Compound; Symmetry; Functional; Near-Fermi-level density of states (DOS, window half-width ≈ 0.2 eV) [states/eV per atom]
Hf3C2N; P-3m1; rVV10; 0.163